Simulation summary

[HSE06] wurtzite GaN with Mg on 4.17% of the cation sites and O on 4.17% of the anion sites, stress-free, one quasi-random Ga46Mg2N46O2 cell, single domain (remark: not checked against measurements): piezoelectric constant e33 = 0.81 C/m², piezoelectric constant e31 = -0.43 C/m², piezoelectric constant e15 = -0.30 C/m², piezoelectric constant e31,f of a clamped film = -0.64 C/m²
[r²SCAN+rVV10] Si(100)(2×1)-Cl (one Cl atop each dimer atom) with 0.8 F per nm² substituted for Cl, 1.18 nm² cell (remark: from a provisional projection): mean F-Si ICOHP (added F bonded to 1 Si) = -8.15 eV, mean F-Si bond order ICOBI (added F bonded to 1 Si) = 0.67
[optB88-vdW//r²SCAN+rVV10] amorphous Al2O3 with 7.2 OH per nm², reaction O-H* + Hf(NMe2)4 → O-Hf(NMe2)3* + HNMe2 (Hf(NMe2)4 = tetrakis(dimethylamido)hafnium) at a full inhibitor layer of acetylacetone (enol) (bound by Hacac + OH* → C5H7O2* + H2O; 3.6 per nm²), less one molecule per cell,, 1.11 nm² cell (remark: not checked against measurements; one patch of a glass that a learned potential made; the slab has a lower form): reaction energy (from the separated reactants to the adsorbed products) = 0.15 eV
[HSE06 on r²SCAN geometries] a-In–Ga–Zn–O with cation ratio In:Ga:Zn = 2:3:1, O atom (bonded to 1 In and 2 Ga; 2.67 Å from the defect) at an O vacancy holding one H (charge +1; as H on metal; the missing O was bonded to 1 In and 2 Ga; nearest metals Ga at 1.7 Å, In at 2.0 Å, Ga at 2.8 Å, Ga at 2.9 Å and Ga at 3.3 Å) (remark: such values missed their lab check; a learned potential made the glass; the sign means little, as η is near 1): quadrupole coupling C_Q of ¹⁷O = 4.63 MHz
[PBEsol on rescaled r²SCAN geometries] cubic Ta (No. 229), unsupported 1.16-nm-thick nanosheet with (100) faces, made, 7 atomic layers: density of states at the Fermi level = 1.07 states/(eV atom)
[RPBE] lone Cu adatom on the Ir-alloyed Co(0001) surface, with Ir in 25% of top-layer sites (remark: the added element's arrangement is assumed): distance to the nearest Co atom (at its lowest site) = 2.46 Å, height above the clean surface's outermost atom (at its lowest site) = 1.96 Å, Bader charge (at its lowest site) = 0.12 e, magnitude of its Hirshfeld spin moment (at its lowest site) = 0.10 μB
[r2SCAN] amorphous In-Ga-Zn oxide (In:Ga:Zn = 1:1:4), O atom (bonded to 1 Ga and 2 Zn; 3.68 Å from the defect) at an O vacancy holding one H (charge -1; as H on metal; the missing O was bonded to 4 Zn; nearest metals Zn at 1.1 Å, Zn at 1.6 Å, Zn at 2.2 Å, Zn at 3.2 Å and Zn at 3.3 Å) (remark: not checked against measurements; a learned potential made the glass; metals trap two of the electrons, and in HSE06 such forms are almost never as stable as charge +1; includes a lasting rearrangement of the glass; without the cell's charged background, about 0.2 eV higher per unit of positive charge; with the core hole its sign may differ): initial-state O 1s binding-energy shift (relative to its element's mean in the defect-free film) = 0.39 eV, initial-state O 1s binding-energy shift (relative to the same atom without the defect) = 0.12 eV
[scalar-relativistic MP2] free pair of neutral potassium and tantalum atoms, lowest electronic state found, head-on collision, by centre-of-mass energy (remark: not checked against measurements): distance of closest approach (at 300 eV) = 0.837 Å, distance of closest approach (at 1000 eV) = 0.602 Å
[r2SCAN] Σ19(532) STGB with a [-111] tilt axis in bcc-Fe (remark: r2SCAN probably overstates its magnetism; may depend on the cell's size): radius of the largest interstitial hole, to the nearest nucleus = 1.75 Å
[HSE06] O vacancy with added NH near the interface of amorphous Al2O3 on amorphous InGaZnO4, 1.5 Å into the amorphous InGaZnO4 from interface 1 (remark: one site in one model; this method missed its lab check): isotropic N-14 hyperfine coupling of the atom with the most spin (charge state +3) = 22.7 MHz
[LAK] Al on Mo's site in a stack of amorphous SiO2 between Mo(110) electrodes with 1.8 more O per nm², in the electrode's outer plane at interface 1, at a site bonded to 6 Mo + 2 O, 8.9×10¹³ per cm² (remark: one site in one model; includes a wider rearrangement of the stack; only its sign was checked against measurements): shift of the electron barrier (positive if the effective work function rises) = 0.00 eV
[r²SCAN+rVV10] otherwise H-covered 4H-SiC(000-1) with bilayer steps, band of the Si-H stretch of SiH3 bonded to Si (the lower in wavenumber of 2 such; one mode per cell) at the reacting site after the step SiH4(g) → SiH3* + H* (at an atom of a step's edge and the lower terrace's nearest (bare Si and bare C); with very narrow terraces), 2.6 nm² cell (remark: the product may have lower forms): mean length of the stretching bonds = 1.495 Å, Cartesian force constant between the bond's two atoms (along the bond) = 15.7 eV/Å²
[PBE0-D3(BJ)//ωB97X-D3(BJ)] gaseous TaF3(OH), name: trifluoro(hydroxo)tantalum (remark: not checked against measurements): vertical ionization energy = 8.49 eV, adiabatic ionization energy = 6.96 eV, vertical electron affinity = 0.71 eV, adiabatic electron affinity = 1.34 eV, anion vertical detachment energy = 2.07 eV
[ωB97X-D3(BJ)] gaseous AlMe2(OH2)⁺, singlet, cation of: aquadimethylaluminium: Al-C distance (center to ligand) = 1.915 Å, Al-O distance = 1.911 Å, C-Al-C angle = 148 degrees, C-Al-O angle = 106 degrees
[PBE0-D3(BJ)/SMD//B3LYP-D4 with no outer waters] aqueous conversion of [Sb(NO3)(OH)2(H2O)2] (distorted square pyramidal, singlet, ligand bound by 1 O) to [Sb(NO3)(OH)2] (trigonal pyramidal, singlet, ligand bound by 1 O), balanced by liquid water; ligand, in any protonation state: nitrate (remark: not checked against measurements): standard Gibbs energy change at 25 °C = -16.7 kJ/mol
[r²SCAN-D4//ωB97X-D3(BJ)] gas-phase ligand exchange Pt(MeCp)(CH3)3 + AlCl3 → Pt(MeCp)(CH3)2Cl + Al(CH3)Cl2 (remark: not checked against measurements; the saddle lies below the separated products): activation enthalpy at 298 K (from separated reactants, singlet path) = 50.4 kJ/mol
[PBEsol on HSE06 geometries] monoclinic HfO2, interstitial molybdenum, charge -3, spin 1/2, about C1 symmetry, nucleus: Mo with 4 O at 2.10 to 2.23 Å and 6 Hf at 2.55 to 2.75 Å, part of the defect and with the most spin (remark: transition-metal guests' couplings missed their lab check; this charge is never the stable one; the orbital term is left out, and may be large): isotropic ⁹⁵Mo hyperfine coupling a = -158 MHz, axial ⁹⁵Mo hyperfine coupling b (A∥ = a + 2b) = -19.2 MHz
[r2SCAN] amorphous In-Ga-Zn oxide (In:Ga:Zn = 1:1:2), In atom (neighbours O at 2.05, 2.12, 2.19, 2.22, 2.26 and 2.35 Å; nearest metal Zn at 3.02 Å; 4.73 Å from the defect) at an O vacancy (charge +1; the missing O was bonded to 2 In and 2 Zn; nearest metals Zn at 1.9 Å, In at 2.0 Å, In at 2.5 Å, Zn at 3.0 Å and Ga at 3.4 Å) (remark: a learned potential made the glass; this form is never the stable one in HSE06): net s spin on the atom (in its PAW sphere) = 0.003 electrons, net p spin on the atom (in its PAW sphere) = 0.001 electrons, net d spin on the atom (in its PAW sphere) = 0.001 electrons
[HSE06 on r²SCAN geometries] amorphous indium zinc oxide with an atomic In:Zn ratio of 1:3, O atom (bonded to 1 In and 3 Zn; 2.94 Å from the defect) at an O vacancy holding one H (charge -1; as H on metal; the missing O was bonded to 3 In and 1 Zn; nearest metals In at 1.7 Å, Zn at 2.0 Å, Zn at 2.2 Å, Zn at 2.7 Å and Zn at 3.0 Å) (remark: such values missed their lab check; a learned potential made the glass; it may ionize in a larger cell; metals trap two of the electrons, and in HSE06 such forms are almost never as stable as charge +1): quadrupole coupling C_Q of ¹⁷O = 4.23 MHz
[ωB97M-V//ωB97X-D3(BJ)] dissociative electron ionisation of isolated SiH3(NC4H8) (products: SiH3, rearranged NC4H8⁺, 2 e⁻), ligand: pyrrolidino (remark: not checked against measurements): thermochemical threshold energy at 0 K = 8.99 eV
[rev-vdW-DF2//r²SCAN+rVV10] pristine anatase TiO2(101), etch step ClF3(g) → ClF2 (on 1 O) + F (on 1 Ti) (ClF3 breaking its Cl-F bond), 1.16 nm² cell (remark: not checked against measurements): adsorption energy before reaction (negative if bound) = -1.14 eV, reaction energy (from the separated reactants to the product) = -1.19 eV
[PBEsol] orthorhombic LaCoAl4 (No. 51), r2SCAN structure, axes b < c < a: mean Fermi velocity = 3.45 ×10⁵ m/s
[HISS + one-dimensional multiphonon theory with HSE06 coupling] hexagonal La2O3, manganese dopant on a lanthanum site, net spin 1 μB at charge +3 and 2 μB at charge +2 (remark: the spin is unsure; may be a broken-symmetry spin state; the host also self-traps holes; such values missed their lab check badly, and real capture can be far faster): direct multiphonon capture cross-section at 300 K (hole capture at charge +2) = 2.4e-18 cm²
[LAK on r²SCAN geometries] amorphous InGaZnO4, Ga atom (bonded to 5 O; 3.18 Å from the defect) at interstitial H (charge -1; as H on metal; nearest metals Ga at 1.6 Å, Zn at 2.9 Å, Ga at 3.2 Å, In at 3.2 Å and Ga at 3.3 Å) (remark: such values missed their lab check; a learned potential made the glass; usually not the lowest form at this charge): quadrupole coupling C_Q of ⁷¹Ga = -20.2 MHz
[r²SCAN+rVV10] AlN(0001) surface (3/4 ML NH2 + 1/4 ML NH3 atop Al) bearing N-MoOCl3* formed from N-H* and MoOCl4 with release of HCl, reaction MoOCl3* + H2 → MoHOCl2* + HCl, 1.00 nm² cell (remark: not checked against measurements; the polar slab has an unscreened field; the precursor's own reaction is doubtful; the reference surface relaxed to a lower form): activation barrier (from the adsorbed state) = 0.93 eV, transition-state energy (relative to the separated reactants) = 0.86 eV, reaction energy (from the separated reactants to the adsorbed products) = 0.84 eV, reaction energy (from the separated reactants to the separated products) = 1.39 eV, desorption energy of the gaseous product = 0.56 eV
[rev-vdW-DF2] hexagonal NbB2: highest phonon frequency, without LO-TO splitting = 791 cm-1, zero-point energy = 0.087 eV/atom, vibrational entropy at 298 K per mole of formula units = 40.2 J/(mol K)
[PBEsol] halite-type AlN with yttrium replacing 8.33% of the host cations, stress-free, one quasi-random Al44Y4N48 cell (remark: not checked against measurements): lattice constant a = 4.139 Å
[ωB97M-V//ωB97X-D3(BJ)] gas-phase dissociative ionization e⁻ + TiF3(NMe2) → TiF2(NMe2)⁺ + F + 2 e⁻ (remark: not checked against measurements): thermochemical threshold energy at 0 K = 13.31 eV
[r²SCAN (VASP)] cubic GaP (No. 216), Bi substituting for P at the (110) antiphase boundary, after sliding sideways from the ideal structure, charge 0 (remark: not checked against measurements; the reference site may not be converged): segregation energy (on the site nearest the fault plane, negative if bound) = -0.260 eV
[HSE06 ΔSCF on r²SCAN+rVV10 geometries] non-crystalline SiO2 carrying 4.1 Si-CH3 terminations per nm² of surface, O atom (bonded to C and Hf, and to Si of the surface) of intact adsorbed Hf(OMe)4, coverage 0.69 per nm² (remark: not checked against measurements; one small patch, and a learned potential made the glass): core-level O 1s binding-energy shift (relative to O bonded to C and Hf in gaseous Hf(OMe)4) = 0.93 eV
[r²SCAN-D4//ωB97X-D3(BJ)] gas-phase dissociative ionization e⁻ + SiMe2(NHSiMe3) → SiMe2 + NHSiMe3⁺ (rearranged) + 2 e⁻ (remark: not checked against measurements): thermochemical threshold energy at 0 K = 9.61 eV
[r2SCAN] monoclinic P21/c Hf0.5Zr0.5O2 with 3.12% cation-site Mg doping and 1.56% of O sites vacant for charge compensation, clamped to the polar phase's (001) plane at -2% biaxial strain, in its own lowest orientation, one quasi-random Zr16Hf15MgO63 cell (remark: not checked against measurements): shortest edge of the pseudocubic cell = 4.948 Å, middle edge of the pseudocubic cell = 5.153 Å, longest edge of the pseudocubic cell = 5.382 Å